Simulation summary

r2SCAN meta-GGA run on InGaAlPAs2 (Cm) finished: volume per atom = 23.7 Å^3/atom
r²SCANh run on NaSrSb (F-43m) finished: theoretical energy gap = 2.43 eV
DFT (PBEsol) run on CdZn4SeTe4 (R3m) finished: volume per atom = 27.9 Å^3/atom
PET-OMAD-S (machine-learned potential) run on Hg2SSe (I-42d) finished: volume per atom = 27.0 Å^3/atom